Calculated properties

Crystal; Functional; d_reactant(Zn-I), leaving ligand [Å]; Summed Wiberg-Mayer bond order to the departing ligand; Relaxed force constant of the bond that breaks [N/m]; Total Bader charge of the departing ligand in the reactant complex [e]; Electronic bond dissociation energy without fragment relaxation [kJ/mol]
gas-phase reaction ZnClI → ZnCl + I; PBE0-D3(BJ); 2.384; 0.63; 192; -0.38; 345
gas-phase reaction ZnHI → ZnH + I; PBE0-D3(BJ); 2.408; 0.49; 177; -0.45; 368